{"formula": "alpha-aluminum oxide", "case": "Pt_Al, spin state with total moment 2 μB for defect charge -1 and 1 μB for defect charge -2", "xc": "r²SCAN", "remark": "one charge is never the lowest (negative U); such values missed their lab check", "FWHM at 0 K of the luminescence from hole capture by a centre of charge -2 [eV]": 0.59}
{"formula": "rutile GeO2", "sg": "P42/mnm", "case": "Mo on Ge's site, net spin 1 μB at charge +1 and 2 μB at charge 0", "xc": "HSE06", "remark": "such values missed their lab check", "FWHM at 0 K of the luminescence from hole capture by a centre of charge 0 [eV]": 0.62}
{"formula": "cubic scandia", "case": "H_i, spin state with total moment 1 μB for defect charge 0 and 0 μB for defect charge -1", "xc": "r²SCAN", "remark": "one charge is never the lowest (negative U); such values missed their lab check", "emission bandwidth at 0 K for electron capture by a center of charge 0 [eV]": 0.65}
{"formula": "zinc-blende gallium(III) arsenide", "case": "Cu_Ga, spin state with total moment 1 μB for defect charge -1 and 0 μB for defect charge -2", "xc": "r²SCAN", "remark": "such values missed their lab check", "emission bandwidth at 0 K for electron capture by a center of charge -1 [eV]": 0.09, "FWHM at 0 K of the luminescence from hole capture by a centre of charge -2 [eV]": 0.08}